Task: estimate the GLLB-SC result for monoclinic WMo3S2Se6 in No. 8 (remark: doubtful).
Answer: mean electron mass 0.62 m_e

Q: What does PBE+D3(BJ) give for trigonal Sb2PI in No. 156 (pressurized to 3 GPa)?
A: The density of states within about 0.4 eV of the Fermi level is 0.403 states/eV per atom.

Task: estimate the PBE result for monoclinic Ti2SiO6 in No. 5 (under uniaxial strain of -2% in the [001] direction).
Answer: volume 16.7 Å³/atom

Task: estimate the PBEsol result for monoclinic In3Cu5O4 in No. 6.
Answer: energy of formation -0.45 eV/atom

Q: What does LDA give for a 2D sheet of GeBiSbTe4 (remark: doubtful)?
A: The ionization energy is 5.29 eV.

Task: estimate the MACE-MPA-0 (machine-learned potential) result for trigonal Ca3SiS in No. 156.
Answer: energy of formation -0.82 eV/atom

Q: What does optB88-vdW+U give for HfNbTiO6 in Imm2?
A: The net moment is 0.11 μB/atom.

Q: What does MACE-MPA-0 (machine-learned potential) give for monoclinic Mg2CdZnO4 in No. 6 (remark: without LO-TO splitting)?
A: The top optical phonon is 542 cm-1.